single O atom adsorbed on Cu(111) by r²SCAN+rVV10 → minimum adatom–Cu distance at the TS of the lowest-barrier hop 1.83 Å, saddle-point height over the outermost atom of the clean surface, lowest-energy hopping path 1.16 Å, Bader charge at the saddle point of the lowest-barrier hop -1.00 e, magnitude of the adatom's Hirshfeld spin moment at the transition state of the lowest-barrier hop 0.00 μB